Calculated properties

FE BaTiO3 (tetragonal, P4mm, (001) orientation) between the Ir-terminated faces of two IrAl(001) electrodes shorted together, 16 cation planes thick, ending in TiO2 below and BaO above, CsCl-type IrAl strained to fit the film, abrupt single-domain model by RPBE on r2SCAN+rVV10 geometries (remark: not checked against measurements; the electrode is strained by up to 6.2%) -> net energy change on reversing the polarization from down to up -1.15 J/m^2
ferroelectric t-PbTiO3(001) (P4mm) between (001)-oriented platinum plates with no voltage across them, 17 cation planes thick, ending in PbO, fcc Pt strained to fit the film, abrupt single-domain model, with Sr in place of all the outermost cations at its top interface by RPBE on r2SCAN+rVV10 geometries (remark: not checked against measurements) -> net energy change on reversing the polarization from down to up 1.00 J/m^2
ferroelectric t-PbTiO3(001) (P4mm) between (001)-oriented palladium plates with no voltage across them, 16 cation planes thick, ending in TiO2 below and PbO above, fcc Pd strained to fit the film, abrupt single-domain model by LDA on r2SCAN+rVV10 geometries (remark: not checked against measurements) -> net energy change on reversing the polarization from down to up -0.34 J/m^2
MFM capacitor at V = 0 (film: Pca21 Hf0.5Zr0.5O2 (111), both electrodes: Ru (0001)), 6 cation planes thick, ordered alloy, hcp Ru strained to fit the film, abrupt single-domain model, polarization counted from cubic fluorite, with 1/2 O added for each outermost cation at its top interface by PBEsol with a finer k-mesh on r2SCAN+rVV10 geometries (remark: not checked against measurements) -> net energy change on reversing the polarization from down to up -0.49 J/m^2
MFM capacitor at V = 0 (film: Pca21 Hf0.5Zr0.5O2 (001), both electrodes: W (110)), 8-cation-layer ordered-alloy film, bcc-W electrodes strained to the film lattice, monodomain, sharp interfaces, P relative to cubic fluorite, top interface with 1/6 extra O per terminal cation by PBEsol with a finer k-mesh on r2SCAN+rVV10 geometries (remark: not checked against measurements) -> net energy change on reversing the polarization from down to up -0.07 J/m^2
P4mm PbTiO3(001) slab between two RuO2-terminated SrRuO3(001) electrodes held at the same potential, 17 cation planes thick, ending in PbO, cubic perovskite SrRuO3 strained to fit the film, abrupt single-domain model, with Sr in place of all the outermost cations at its top interface by PBEsol on r2SCAN+rVV10 geometries (remark: not checked against measurements) -> net energy change on reversing the polarization from down to up -0.09 J/m^2